Compound	Case	Method	Remark	Result
amorphous In-Zn oxide (In:Zn = 1:2)	O atom (bonded to 1 In and 3 Zn; 3.74 Å from the defect) at interstitial H (charge -1; as a hydroxyl; nearest metals Zn at 2.5 Å, Zn at 2.5 Å, In at 2.5 Å, Zn at 2.6 Å and Zn at 2.8 Å)	LAK on r2SCAN geometries	such values missed their lab check; a learned potential made the glass; metals trap two of the electrons, and in HSE06 such forms are almost never as stable as charge +1	NQCC C_Q for ¹⁷O 2.10 MHz
melt-quenched amorphous InGaZnO4 (quench rate 3 K/ps)	O atom (bonded to 1 Ga and 3 Zn at 1.83 to 2.30 Å), defect-free, quenched sample 8	r2SCAN	such values missed their lab check; a learned potential made the glass	NQCC C_Q for ¹⁷O 3.05 MHz; electric field gradient asymmetry parameter 0.46
amorphous In-Ga-Zn-O (In:Ga:Zn = 3:1:1)	O atom (bonded to 2 In and 2 Zn; 3.87 Å from the defect) at interstitial H (charge -1; as a hydroxyl; nearest metals In at 2.5 Å, Zn at 2.7 Å, In at 2.7 Å, In at 2.8 Å and Zn at 3.1 Å)	LAK on r2SCAN geometries	such values missed their lab check; a learned potential made the glass; it may ionize in a larger cell; metals trap two of the electrons, and in HSE06 such forms are almost never as stable as charge +1	NQCC C_Q for ¹⁷O 2.50 MHz
amorphous In-Ga-Zn-O (In:Ga:Zn = 4:1:1)	O atom (bonded to 3 In and 1 Ga; 3.37 Å from the defect) at interstitial H (charge -1; as a hydroxyl; nearest metals In at 2.4 Å, Zn at 2.6 Å, In at 2.8 Å, In at 2.8 Å and In at 3.1 Å)	r2SCAN	such values missed their lab check; a learned potential made the glass; metals trap two of the electrons, and in HSE06 such forms are almost never as stable as charge +1; includes a lasting rearrangement of the glass	NQCC C_Q for ¹⁷O 1.82 MHz; electric field gradient asymmetry parameter 0.60
amorphous In-Ga-Zn-O (In:Ga:Zn = 1:1:2)	O atom (bonded to 1 Ga and 3 Zn; 3.43 Å from the defect) at an O vacancy (charge 0; the missing O was bonded to 1 In, 1 Ga and 2 Zn; nearest metals Ga at 1.7 Å, Zn at 1.7 Å, In at 1.8 Å, Zn at 2.3 Å and In at 3.4 Å)	r2SCAN	such values missed their lab check; a learned potential made the glass; the sign means little, as η is near 1	NQCC C_Q for ¹⁷O -1.56 MHz; electric field gradient asymmetry parameter 0.99
amorphous In-Ga-Zn-O (In:Ga:Zn = 3:1:2)	O atom (bonded to 2 In and 2 Zn at 2.05 to 2.16 Å), defect-free, quenched sample 7	LAK on r2SCAN geometries	such values missed their lab check; a learned potential made the glass	NQCC C_Q for ¹⁷O -2.85 MHz
amorphous In-Ga-Zn-O (In:Ga:Zn = 1:3:2)	O atom (neighbours Ga at 1.98 Å (which has 5 O), Zn at 1.98 Å (4 O), Ga at 2.02 Å (3 O), Zn at 2.05 Å (4 O); 3.27 Å from the defect) at an O vacancy holding one H (charge -1; as H on metal; the missing O was bonded to 1 In, 1 Ga and 2 Zn; nearest metals Zn at 1.4 Å, Ga at 1.6 Å, Zn at 2.3 Å, In at 2.4 Å and Ga at 3.4 Å)	HSE06 on r2SCAN geometries	such values missed their lab check; a learned potential made the glass; it may ionize in a larger cell; metals trap two of the electrons, and in HSE06 such forms are almost never as stable as charge +1	NQCC C_Q for ¹⁷O -2.07 MHz; electric field gradient asymmetry parameter 0.51
amorphous ternary oxide containing gallium and zinc in a mole ratio of 1 to 1	O atom (bonded to 1 Ga and 3 Zn at 1.82 to 2.33 Å), defect-free, quenched sample 2	r2SCAN	such values missed their lab check; a learned potential made the glass; the sign means little, as η is near 1	NQCC C_Q for ¹⁷O 3.42 MHz; electric field gradient asymmetry parameter 0.97
amorphous ternary oxide containing indium and zinc in a mole ratio of 1 to 3	O atom (bonded to 1 In and 3 Zn at 1.98 to 2.14 Å), defect-free, quenched sample 4	HSE06 on r2SCAN geometries	such values missed their lab check; a learned potential made the glass	NQCC C_Q for ¹⁷O -2.62 MHz
amorphous In-Ga-Zn-O (In:Ga:Zn = 4:2:3)	O atom (bonded to 2 In and 2 Zn; 3.21 Å from the defect) at an O vacancy (charge 0; the missing O was bonded to 2 In, 1 Ga and 1 Zn; nearest metals In at 1.7 Å, Zn at 1.9 Å, In at 2.5 Å, Ga at 2.6 Å and Zn at 3.5 Å)	LAK on r2SCAN geometries	such values missed their lab check; a learned potential made the glass; it may ionize in a larger cell	NQCC C_Q for ¹⁷O -3.04 MHz
amorphous In-Ga-Zn-O (In:Ga:Zn = 2:3:1)	O atom (bonded to 2 In and 2 Zn; 3.82 Å from the defect) at an O vacancy holding one H (charge +1; as H on metal; the missing O was bonded to 2 In, 1 Ga and 1 Zn; nearest metals Ga at 1.8 Å, In at 2.1 Å, Zn at 2.5 Å, In at 2.5 Å and In at 3.6 Å)	LAK on r2SCAN geometries	such values missed their lab check; a learned potential made the glass	NQCC C_Q for ¹⁷O -1.37 MHz
amorphous In-Ga oxide (In:Ga = 1:2)	O atom (bonded to 2 In and 1 Ga; 3.03 Å from the defect) at interstitial H (charge +1; as a hydroxyl; nearest metals Ga at 2.5 Å, In at 2.6 Å, In at 2.6 Å, In at 2.9 Å and In at 2.9 Å)	LAK on r2SCAN geometries	such values missed their lab check; a learned potential made the glass; includes a lasting rearrangement of the glass	NQCC C_Q for ¹⁷O 4.27 MHz